Formula	Space group	Case	Theory	Remark	Substitution energy [eV]
CaO₄Ti₂	Cmcm, no. 63	chromium substituting for calcium, 1 in 6	HSE06	doubtful: it includes the strain energy of another functional's geometry	0.31
Cu₃Sn	P6₃/mmc, no. 194	tungsten substituting for copper, 1 in 18	MS-B86bl	doubtful: it includes the strain energy of another functional's geometry	2.17
Cd₃Se₂Te₂Zn	Pm, no. 6	copper substituting for cadmium (site 2 of 3), 1 in 12	PET-MAD-S 1.6 (machine-learned potential)	-	1.41
Pt₂RhSc	P4/mmm, no. 123	tantalum substituting for scandium, 1 in 8	r²SCAN	-	0.51